According to HSE, Ge substituting for Cu in delafossite LaCuO<sub>2</sub> (substituted fraction x = 1/8) has a substitutional energy of 1.08 eV. According to HSE, AuAsTe(001) (space group No. 62) (8.6 Å thick) (remark: doubtful: this k-mesh is coarse for a metal) has an electron work function of 5.16 eV.